Calculated properties

At the DFT (PBEsol) level, Ag at the coincidence interface of Ru(0001) with bcc Ta(110) (one solute atom per 0.76 nm², matched at 6:5 surface cells, rotated by 19.5°, Ta strained by 0.2% and -1.8%) (remark: the same calculation in r2SCAN missed its lab check; an idealized interface, with no sites tried inside the Ta; the conductor would break within itself first) shows a solute-induced change in the work of separation per solute atom in the Rice-Wang model, solute on the Ta side after fracture (negative = embrittling) of -1.55 eV.

According to rev-vdW-DF2, the bond-breaking step that turns adsorbed SiH2Cl2 into adsorbed SiH2Cl plus chlorine adatom on Co/Si-terminated CoSi2(110) (remark: not checked against measurements) has a reaction energy relative to isolated adsorbed species, without coadsorbate interactions of -0.94 eV.

According to binary-encounter-Bethe (BEB) theory on G0W0 levels//ωB97X-D3(BJ), gaseous Cr(CO)5(CNMe) (name: pentacarbonyl(methyl isocyanide)chromium) (remark: not checked against measurements) has an electron-impact TICS at 50 eV of 23.5 Å², an electron-impact TICS at 70 eV of 26.0 Å², an electron-impact TICS at 100 eV of 26.4 Å², an electron-impact TICS at 200 eV of 22.4 Å², an electron-impact TICS at 500 eV of 13.9 Å² and an electron-impact TICS at 1000 eV of 8.61 Å².

According to rev-vdW-DF2, the band of the antisymmetric As-H stretch of AsH2 bonded to Ge (one mode per cell) at the reacting site after the step AsH3(g) → AsH2* + H* (at the two atoms of one dimer (bare Ge and bare Ge)) on Ge(001)-2×1 surface without adsorbates (simulation cell of 2.6 nm²) (remark: the product may have lower forms) has a harm. freq. of 2053 1/cm.

At the r2SCAN+rVV10 level, a surface Ta atom (bonded to 10 Ta, and to O of the adsorbate; 0.1 Å above the adsorbate-free surface's top heavy atom; one of 7 alike) beside reacted RuO4 (split into ORu (on Ta) and 3 × O (on Ta)) on bare Ta(110) (coverage 0.81 per nm²) (remark: other products may be lower) shows a d_min(Ta–Ta) of 2.73 angstrom, a largest bond length d(Ta–Ta) of 3.45 angstrom and a Ta–O(ads) bond length of 2.01 angstrom.

At the harmonic transition-state theory on RPBE//rev-vdW-DF2 level, the ligand-loss step (cyclo[C(CHCH3)CHCHCHCH])Ir(COD)(ad) → cyclo[C(CHCH3)CHCHCHCH](ad) + Ir(COD)(ad) on the (211) facet of Ir (cod: 1,5-cyclooctadiene) (remark: an adsorbate's ring lies on the surface, and has nearly left its metal) shows a log10 of the forward rate constant in s⁻¹ at 200 °C of 6.1, a log10 of the forward rate constant in s⁻¹ at 300 °C of 7.3 and a log10 of the forward rate constant in s⁻¹ at 400 °C of 8.1.

At the DFT (PBEsol) level, the band of the bend of OH bonded to Hf and Si (one mode per cell) at the reacting site before the step O-HfCl3* + H2Se → O-HfCl2(SeH)* + HCl (earlier: HfCl4 binds at O-H and loses Cl as HCl) on hydroxylated (101) face of α-cristobalite SiO2 with 4.9 OH nm⁻² present as single silanols (simulation cell of 1.6 nm²) (remark: such values missed their lab check in r2SCAN+rVV10) shows a harm. freq. of 1142 1/cm.

According to DD-r2SCAN, the Te-Zn pair (Te_P–Zn_Ga) in zinc-blende gallium monophosphide (charge-state-specific ground-state geometry) (remark: not checked against measurements) has an algebraically smallest eigenvalue of Pij, the elastic dipole tensor, in the 0 charge state (positive if the crystal expands) of 7.4 eV, an intermediate principal elastic dipole component, charge 0 (sign convention: positive = expansive) of 8.3 eV and a maximum eigenvalue of the elastic dipole tensor Pij for q = 0 (positive = expansive) of 8.3 eV.

According to harmonic transition-state theory on r2SCAN+rVV10//rev-vdW-DF2, the reaction Co(acac)2* → Co(CH3C(O)CHC(CH2)O)(acac)* + H* on Co/Si-terminated CoSi(100) precovered with 3.8 I per nm² (1.56 nm² cell, acac: acetylacetonate) (remark: the same calculation in rev-vdW-DF2 missed its lab check on clean surfaces' barriers; the energy of spin polarization is rev-vdW-DF2's; a pose with a barely broken bond is lower; an adsorbed state may be short-lived; the barrier may be too high, as the path starts above the reactants' lowest state; the search may have missed a lower arrangement of the layer; the slab's lower magnetic state isn't used; may be too fast, as any rise to the separated fragments isn't counted; may be bound too weakly, as this method favours another spin) has a log10 of the forward rate constant in s⁻¹ at 200 °C of 1.3, a log10 of the forward rate constant in s⁻¹ at 300 °C of 3.1 and a log10 of the forward rate constant in s⁻¹ at 400 °C of 4.4.

At the r2SCAN on HSE06 geometries level, the Li-Mn pair (Li_Ga–Mn_Ga) in wurtzite gallium mononitride (charge +1, spin 1/2, about Cs symmetry, nucleus: Ga with 4 N at 1.92 to 2.00 Å, 3.17 Å from the atom with the most spin, mean of 2 alike) (remark: the ground state is unsure; may not be the lowest state of this charge; may be spin-contaminated; the isotropic part lacks core polarization; in a test radical the isotropic part was over 25% off the all-electron value) shows a ⁶⁹Ga isotropic hyperfine coupling of 68.2 MHz and a dipolar hyperfine coupling T(⁶⁹Ga) (A∥ = A_iso + 2T) of 5.19 MHz.

According to PBEsol on r2SCAN geometries, Ga interstitial migration in NbN (niobium(III) nitride) in P-6m2, No. 187 (remark: not checked against measurements) has an in-plane migration barrier, (001) plane of 2.22 eV, an upper bound on the barrier to 3D long-range migration, Em of 3.24 eV and a transition-state solution energy of Ga, highest saddle, vs. elemental bulk Ga of 11.77 eV.

At the r2SCAN ΔSCF on HSE06 geometries level, a Si atom (bonded to 1 H at 1.51 Å, 1 O at 1.67 Å and 2 Si at 2.34 to 2.37 Å; bonded to the added H; 0.5 Å into the Si from the interface) at an O vacancy with added 2 H (charge 0; at the interface) in a stack of HfO2 layer on the (001) surface of silicon (remark: atoms' shifts narrowly missed their lab check; one small model of the interface; the frozen core made Si's shifts 12% too large in test molecules) shows a Si 2p binding energy shift with respect to the average in the interior of defect-free silicon of 1.24 eV.

According to rev-vdW-DF2, the band of the bend of OH bonded to two Al and Hf (the higher in wavenumber of 2 such; one mode per cell) at the reacting site after the step O-H* + O-Hf(OH)3* → (O)2Hf(OH)2* + H2O (earlier: HfCl4 binds at O-H and loses Cl as HCl, then H2O replaces the grafted group's Cl with OH, releasing HCl (three times)) on hydroxylated α-Al2O3(0001) surface with 15.3 bridging OH groups per nm² (simulation cell of 1.4 nm²) (remark: such values missed their lab check in r2SCAN+rVV10; the product may have lower forms) has a harm. freq. of 1042 1/cm.

At the r2SCAN meta-GGA level, interstitial H in amorphous InGaZnO4 of low density (5.53 g/cm³) (168-atom sample no. 8, Fermi level at the conduction band minimum, against ½H2) (remark: a learned potential made the glass; the activation energy is too high, to judge by measurements) shows a sum of the lowest formation energy and the long-range migration barrier, charge +1 of 0.17 eV.

At the DFT (PBEsol) level, Zn segregant at the Σ3 (112)[1-10] STGB in bcc W (solute coverage of one atom per 0.74 nm²) (remark: only its sign in r2SCAN was checked against measurements) shows a ΔW_sep per solute atom (Rice-Wang), solute at the most stable site of either fracture surface, negative for embrittlement of -1.47 eV.

At the HSE06-D3(BJ) on r2SCAN+rVV10 geometries level, an antiparallel bilayer of CdI2-type ZnCl2 on HfS2 in AbC CbA stacking (sites lettered from the bottom, anions in capitals, strained to a common lattice) (remark: not checked against measurements) shows an electrostatic potential jump from the vacuum below to the vacuum above of 63.1 mV.